crystal  space group  system  theory  a-axis lattice constant [Å]  unit cell dimension c [Å]  doped-site bond distance d_avg, averaged over the 18 nearest neighbours [Å]  relative variation of the volume per atom [%]
CaPd4Bi2  P42/mnm  Hf substituting for Ca, 1 in every 4 substituted  r2SCAN  7.827  4.664  3.534  -1.677